Computed values

a learned potential, harmonic, on a structure that the potential relaxed and DFT didn't gives Na3BiO4 (sodium bismuth oxide) (space group P2/c) a wavenumber of the lowest-lying q = 0 optical phonon computed with an ML potential (negative for an unstable mode) of 89 cm⁻¹, a highest Γ-point phonon frequency without LO-TO splitting (machine-learning potential) of 599 cm⁻¹, a minimum phonon frequency over cell-doubling q-points with a machine-learned interatomic potential (negative values denote imaginary frequencies) of 52 cm⁻¹, a most negative phonon frequency (MLIP, 0 if no imaginary modes) of 0 cm⁻¹, a highest phonon frequency from a machine-learned interatomic potential of 611 cm⁻¹ and a MLIP-predicted mean phonon wavenumber of 295 cm⁻¹.
r²SCAN gives the (311) facet of intermetallic TaZn3 (space group Pm-3m) a surface energy γ of 2.25 J m⁻².
r²SCAN gives intermetallic Fe3Pt (space group Fm-3m) a shear elastic modulus of 78 GPa and an elastic modulus (E) of 207 GPa.
r2SCAN+rVV10 gives the (02-21) facet of GeI3 (space group R-3) a surface energy γ of 0.12 J m⁻².
r²SCAN gives the (102) facet of AgMg2AlSe4 (silver magnesium aluminum selenide) (space group I-42m) a surface energy γ of 0.51 J m⁻².
PBEsol+DMFT at 600 K with a fixed double counting gives MnZnSb (manganese zinc antimonide) (space group P2_1/m) a relative DMFT spectral weight of the magnetic ions at the poorer gap edge (taken as 0 for no gap or a gap set by a wide band) of 0.00 % and an average long-lived magnetic moment of the Mn atoms from DMFT of 3.18 μ_B.
HSE predicts that monoclinic perovskite BiScO3 has a calculated lowest direct bandgap of 3.99 eV.
r²SCAN gives Cu2MgO2 (copper magnesium oxide) (space group I4_1/amd) a net magnetization of 0.00 Bohr magnetons per atom.
r²SCAN gives TlAgO2 (thallium silver oxide) (space group R-3m) a bulk modulus B of 105 GPa.
r2SCAN+rVV10 gives Sn2SeS (space group P2_1/m) a bulk modulus B of 32 GPa.
r2SCAN+U+rVV10 gives CaCu3Sn4O12 (calcium copper tin oxide) (space group Im-3) a bulk modulus B of 207 GPa.
r²SCAN predicts that CuCdVO4 (copper cadmium vanadium oxide) (space group Cmcm) has a bulk modulus B of 116 GPa.
r²SCAN gives ThGeSe (space group I4/mmm) a bulk modulus B of 94 GPa.
r²SCAN predicts that SrCaS2 (strontium calcium sulfide) (space group P4/mmm) has an average volume per atom of 25.5 Å³ per atom.
Measurements on ScP (Fm-3m) find a density of 3.28 g/cm³ (X-ray) and a cohesive energy of 1062 kJ/mol (heats of formation). r²SCAN gives rock-salt ScP (space group Fm-3m) a crystallographic density Dx of 3.35 g/cm^3, an energy above the lowest-energy combination of other phases of -268 meV/atom, an E_coh of 5.40 eV atom⁻¹ and a DOS at the Fermi level of 0.10 per eV per atom.
r²SCAN predicts that the (210) facet of TaGe (tantalum germanide) (space group Pnma) has a workfunction of 4.41 eV.
DFT (HSE06) predicts that TiV2O4 (space group Fd-3m) has a HSE06 band gap before the G0W0 quasiparticle correction of 2.08 eV.
r²SCAN predicts that the (321) facet of intermetallic Zr2Ga (space group I4/mcm) has a surface energy γ of 1.94 J m⁻².
r²SCAN gives TlLa3O6 (thallium lanthanum oxide) (space group Cmc2_1) a calculated bandgap of 2.17 eV.
isotropic Eliashberg theory in r2SCAN predicts that Ti4SiC2 (space group Cmcm) has a superconducting critical temperature Tc (isotropic Migdal–Eliashberg, r2SCAN) of 0.0 K.
r2SCAN+rVV10 gives the (110) facet of PbSnTe2 (lead tin telluride) (space group P4/mmm) an ionization potential of 4.16 eV.
HSE gives Rb2K2OI2 (space group I4/mmm) a calculated bandgap of 2.44 eV.
r²SCAN gives murdochite-type Mg6MnO8 a bulk modulus B of 152 GPa.
r2SCAN+U gives BaMnF6 (barium manganese fluoride) (space group R-3m) a bulk modulus B of 60 GPa.